First-principles data

r²SCAN+U run on VO(AsO4) (C2) finished: formation energy = -1.81 eV/atom
r²SCANh run on NdWBO6 (#4) (remark: without LO-TO splitting) finished: highest zone-center phonon = 1492 cm-1
DFT-r2SCAN run on Ti2ReSi6 (C222) finished: density = 6.18 g/cm³, energy above competing phases = 27 meV/atom, cohesive energy = 5.46 eV/atom, states at Fermi level = 0.32 per eV per atom
DFT-r2SCAN run on ZnCoS2 (#26) (remark: without scattering by spins) finished: lattice thermal conductivity along a at 300 K by the Boltzmann equation in r2SCAN = 35.77 W/(m K), lattice thermal conductivity along b at 300 K by the Boltzmann equation in r2SCAN = 33.01 W/(m K), lattice thermal conductivity along c at 300 K by the Boltzmann equation in r2SCAN = 32.37 W/(m K), mean lattice thermal conductivity with one isotope of each element at 300 K by the Boltzmann equation in r2SCAN = 35.93 W/(m K), lattice thermal conductivity in its best direction at 300 K by the Boltzmann equation in r2SCAN = 35.77 W/(m K)
DFT-r2SCAN run on Y2S3(10-10) (#176) finished: ionization potential = 5.60 eV
DFT-r2SCAN run on Co3Ru (#187) finished: density = 9.97 g/cm³, energy above competing phases = 150 meV/atom, cohesive energy = 4.97 eV/atom, states at Fermi level = 0.63 per eV per atom
DFT-HSE06 run on Cu2MgIn2S5 (#8) finished: lattice thermal conductivity in its best direction at 300 K by the Boltzmann equation in HSE06 = 6.09 W/(m K)
isotropic Eliashberg theory in r²SCAN run on Rh6Sn5Bi (P-6) finished: superconducting temperature by isotropic Eliashberg theory in r2SCAN = 0.0 K
r²SCAN with the coupling to phonons run on Na2LiMgB6C6 (#8) finished: Sommerfeld coefficient γ in r2SCAN = 15.20 mJ/(mol K²)
DFT-HSE06 run on Cu3HgZn2GaSiTe8 (#16) finished: magnetic moment = 0.00 μB/atom
DFT-r2SCAN run on TaSe3 (#11) finished: width of the hyperbolic range of photon energy = 0.00 eV, chroma C* = 5, lightness L* = 68, redness a* = 3, yellowness b* = 4, least plasma energy over polarisations = 0.74 eV
DFT-r2SCAN run on Al3Te5 (#51) finished: bulk modulus = 24 GPa